First-principles data

fluorinated wurtzite ZnO(10-10), with 11.9 F per nm², ligand transfer F* + In(CH3)3 → CH3* + InF(CH3)2, which hands CH3 to a top Zn atom (originally bonded to 4 F and 1 O), 1.34 nm² cell by transition-state theory on r2SCAN+rVV10 (remark: this method missed its lab check on barriers; a higher saddle may lie on the way; the barrier may be largely the molecule's release from another site; the products lie above the transition state; the surface is metastable, as it has a lower form) -> log10 of the unimolecular rate constant in s⁻¹ at 150 °C, adsorbed state to transition state 9.0, log10 of the unimolecular rate constant in s⁻¹ at 250 °C, adsorbed state to transition state 9.8, log10 of the unimolecular rate constant in s⁻¹ at 350 °C, adsorbed state to transition state 10.3